{"compound": "CuAsF5", "space_group": "C2/c", "method": "LDA", "net spin magnetisation per cell [μB]": 0.000, "largest local spin magnetic moment μ_spin [μB]": 0.000}
{"compound": "S10Sn3Zr2", "space_group": "P-3m1, No. 164", "system": "substitutional bismuth impurity at the tin site (site 2 of 2), 1 in 9", "method": "optB88-vdW", "remark": "doubtful", "net spin magnetisation per cell [μB]": 0.000, "largest local spin magnetic moment μ_spin [μB]": 0.000}
{"compound": "Cl12CoSc7", "space_group": "R-3, No. 148", "system": "neutral cobalt on the chlorine site (site 1 of 2), 40-atom cell", "method": "GGA-PBEsol", "net spin magnetisation per cell [μB]": 0.001, "largest local spin magnetic moment μ_spin [μB]": 0.172}
{"compound": "SrAlVO5", "space_group": "C2/c", "system": "neutral Sr vacancy, 32-atom cell", "method": "GGA-PBEsol", "net spin magnetisation per cell [μB]": 2, "largest local spin magnetic moment μ_spin [μB]": 0.496}
{"compound": "In3Mg2S8Ti", "space_group": "R-3m, No. 166", "system": "neutral vacancy on the magnesium sublattice, 28-atom cell", "method": "LDA", "net spin magnetisation per cell [μB]": 0.000, "largest local spin magnetic moment μ_spin [μB]": 0.000}
{"compound": "CuH2K", "space_group": "C2/m, No. 12", "system": "neutral vacancy on the copper sublattice, 32-atom cell", "method": "GGA-PBEsol", "remark": "doubtful", "net spin magnetisation per cell [μB]": 0.264, "largest local spin magnetic moment μ_spin [μB]": 0.052}
{"compound": "CaF6Mn", "space_group": "P312, No. 149", "system": "neutral vacancy on the fluorine sublattice, 24-atom cell", "method": "r²SCAN", "net spin magnetisation per cell [μB]": 10, "largest local spin magnetic moment μ_spin [μB]": 3.329}
{"compound": "FeLiMgO3", "space_group": "C2, No. 5", "system": "substitutional cobalt impurity at the iron site, 1 in 8", "method": "r²SCAN", "net spin magnetisation per cell [μB]": 1, "largest local spin magnetic moment μ_spin [μB]": 3.995}
{"compound": "NiAs-type MgTe", "space_group": "P63/mmc", "system": "Ta substituting for Mg, 1 in 36", "method": "r²SCAN+D3(BJ)-ATM", "net spin magnetisation per cell [μB]": 3, "largest local spin magnetic moment μ_spin [μB]": 1.947}
{"compound": "Cd2SnO4", "space_group": "Pbam", "system": "Ag substituting for Cd, 1 in 8", "method": "r²SCAN", "net spin magnetisation per cell [μB]": 1, "largest local spin magnetic moment μ_spin [μB]": 0.421}
{"compound": "AgBr2GaI2", "space_group": "P1, No. 1", "system": "neutral vacancy on the silver sublattice, 30-atom cell", "method": "LDA", "remark": "doubtful", "net spin magnetisation per cell [μB]": 0.005, "largest local spin magnetic moment μ_spin [μB]": 0.001}
{"compound": "Cl6LiRbTe", "space_group": "P312, No. 149", "system": "neutral chlorine interstitial, 27-atom cell", "method": "r²SCAN+D4", "net spin magnetisation per cell [μB]": 1, "largest local spin magnetic moment μ_spin [μB]": 0.612}
{"compound": "F2O6P2Ti", "space_group": "P-3, No. 147", "system": "substitutional silicon impurity at the phosphorus site, 1 in 6", "method": "r²SCAN+rVV10", "remark": "doubtful: the moment doesn't fit the electron count, so bands are partly filled on this k-mesh", "net spin magnetisation per cell [μB]": 0.562, "largest local spin magnetic moment μ_spin [μB]": 0.034}
{"compound": "LaCrP2O8", "space_group": "P-3", "system": "Si substituting for P, 1 in 6", "method": "WC", "net spin magnetisation per cell [μB]": 8, "largest local spin magnetic moment μ_spin [μB]": 2.478}
{"compound": "β-cristobalite silica", "space_group": "I-42d, No. 122", "system": "substitutional zinc impurity at the silicon site, 1 in 8", "method": "WC", "net spin magnetisation per cell [μB]": 2, "largest local spin magnetic moment μ_spin [μB]": 0.237}
{"compound": "CsF6KSe", "space_group": "P312, No. 149", "system": "neutral interstitial lithium, 27-atom cell", "method": "r²SCAN+D3(BJ)", "net spin magnetisation per cell [μB]": 1, "largest local spin magnetic moment μ_spin [μB]": 0.141}
{"compound": "VPt3S8", "space_group": "P-3m1", "system": "Bi substituting for Pt (site 1 of 2), 1 in 9", "method": "SOGGA", "remark": "doubtful", "net spin magnetisation per cell [μB]": 3.381}
{"compound": "Ba2Sr7", "space_group": "P-31m", "system": "neutral H interstitial, 27-atom cell", "method": "optPBE-vdW", "remark": "doubtful", "net spin magnetisation per cell [μB]": 0.035, "largest local spin magnetic moment μ_spin [μB]": 0.011}
{"compound": "hexagonal chromium disilicide", "system": "substitutional calcium impurity at the chromium site, 1 in 9", "method": "MS-B86bl", "remark": "doubtful: the moment doesn't fit the electron count, so bands are partly filled on this k-mesh", "net spin magnetisation per cell [μB]": 0.846, "largest local spin magnetic moment μ_spin [μB]": 0.284}
{"compound": "AsBiIn2", "space_group": "I-42d, No. 122", "system": "substitutional cadmium impurity at the indium site, 1 in 16", "method": "WC", "remark": "doubtful", "net spin magnetisation per cell [μB]": 0.000, "largest local spin magnetic moment μ_spin [μB]": 0.000}
{"compound": "magnesium indium selenide", "space_group": "I-4, No. 82", "system": "substitutional mercury impurity at the indium site (site 1 of 2), 1 in 10", "method": "r²SCAN", "remark": "doubtful: the moment doesn't fit the electron count, so bands are partly filled on this k-mesh", "net spin magnetisation per cell [μB]": 0.783, "largest local spin magnetic moment μ_spin [μB]": 0.086}
{"compound": "cesium calcium iodide", "space_group": "Cmcm, No. 63", "system": "substitutional selenium impurity at the iodine site (5-fold site), 1 in 18", "method": "r²SCAN+D3(BJ)", "net spin magnetisation per cell [μB]": 1, "largest local spin magnetic moment μ_spin [μB]": 0.714}
{"compound": "Al6AsIn2Sb7", "space_group": "P3m1, No. 156", "system": "substitutional germanium impurity at the indium site (next to 3 As and 1 Sb), 1 in 6", "method": "HSE", "remark": "doubtful", "net spin magnetisation per cell [μB]": 0.500, "largest local spin magnetic moment μ_spin [μB]": 0.053}
{"compound": "WAlO4", "space_group": "C2/m", "system": "As substituting for O (site 3 of 3), 1 in 24", "method": "GGA-PBEsol", "net spin magnetisation per cell [μB]": 1, "largest local spin magnetic moment μ_spin [μB]": 0.164}
{"compound": "WZ indium phosphide", "system": "substitutional niobium impurity at the indium site, 1 in 18", "method": "PBEsol+SOC", "remark": "doubtful: the moment doesn't fit the electron count, so bands are partly filled on this k-mesh", "net spin magnetisation per cell [μB]": 1.793, "largest local spin magnetic moment μ_spin [μB]": 1.035, "maximum on-site orbital magnetic moment (absolute value) [μB]": 0.046}
{"compound": "Mg2HgZn5S8", "space_group": "P3m1", "system": "Sb substituting for S (site 3 of 8), 1 in 24", "method": "PBEsol+D3", "remark": "doubtful: the moment doesn't fit the electron count, so bands are partly filled on this k-mesh", "net spin magnetisation per cell [μB]": 0.715, "largest local spin magnetic moment μ_spin [μB]": 0.312}
{"compound": "MgAl2O4", "space_group": "Cmcm", "system": "Ru substituting for Al, 1 in 12", "method": "BLYP", "net spin magnetisation per cell [μB]": 1, "largest local spin magnetic moment μ_spin [μB]": 0.741}
{"compound": "MoTe6W2", "space_group": "P-6m2, No. 187", "system": "substitutional bismuth impurity at the molybdenum site, 1 in 4", "method": "PBEsol+SOC", "remark": "doubtful: the moment doesn't fit the electron count, so bands are partly filled on this k-mesh", "net spin magnetisation per cell [μB]": 1.562, "largest local spin magnetic moment μ_spin [μB]": 0.266, "maximum on-site orbital magnetic moment (absolute value) [μB]": 0.048}
{"compound": "Na2LiRhH6", "space_group": "Fm-3m", "system": "Mg substituting for Li, 1 in 4", "method": "GGA-PBEsol", "remark": "doubtful", "net spin magnetisation per cell [μB]": 0.467, "largest local spin magnetic moment μ_spin [μB]": 0.061}
{"compound": "C15 Co2Ti", "system": "substitutional cadmium impurity at the cobalt site, 1 in 16", "method": "GGA-PBEsol", "remark": "doubtful", "net spin magnetisation per cell [μB]": 0.486, "largest local spin magnetic moment μ_spin [μB]": 0.051}
{"compound": "Ga4Al3As7", "space_group": "P1", "system": "Pb substituting for Al (site 2 of 2), 1 in 6", "method": "r²SCAN+rVV10", "remark": "doubtful: the moment doesn't fit the electron count, so bands are partly filled on this k-mesh", "net spin magnetisation per cell [μB]": 0.815, "largest local spin magnetic moment μ_spin [μB]": 0.094}
{"compound": "WMo3Se8", "space_group": "P-6m2", "system": "Cl substituting for Se (site 2 of 4), 12.5% Cl", "method": "LDA", "remark": "doubtful", "net spin magnetisation per cell [μB]": 0.138, "largest local spin magnetic moment μ_spin [μB]": 0.081}